MgNi$_2$Al$_2$ in P4/mbm, #127 was studied in r2SCAN, where its ε$_1$ at 633 nm equals -3.2 and its imaginary permittivity ε″ at 633 nm equals 25.
Within r2SCAN, SmAg2Ge2 in I4/mmm is found to have an ε$_1$ at 633 nm of -0.96 and an imaginary permittivity ε″ at 633 nm of 14.